First-principles data

NaLiZnTe2 in P3m1 / PBEsol / me*: 0.11 m_0
PbAt2 in R-3m / HSE06 / me*: 0.22 m_0
Sr6AsP2At3 in C2/m / HSE06 / me*: 0.19 m_0
Rb6Li2Ag4BiSb3 in Cm / r2SCAN / me*: 0.37 m_0